crystal, system, method, remark, net per-cycle Ru growth at 100 °C [atoms/nm²], net per-cycle Ru growth at 200 °C [atoms/nm²], net per-cycle Ru growth at 300 °C [atoms/nm²], net per-cycle Ru growth at 400 °C [atoms/nm²]
thermal ALD cycle Ru(dmbd)(CO)3 / purge / O2 / purge for Ru on Ru(10-15), "doses: 10 Pa for 2 s then 100 Pa for 10 s, with 5 s purges, dmbd: 2,3-dimethylbutadiene", a mean-field microkinetic model on rev-vdW-DF2 (worse than guessing on published processes), "this model missed its lab check; every site acts as a step edge in the model; the precursor already loosens a ligand as it lands; the model has no sink for the precursor's carbon, so any that stays limits growth; saturation is unsure, as dense layers rebuild the surface; self-limited growth", 2.5, 7.7, 4.9, 4.4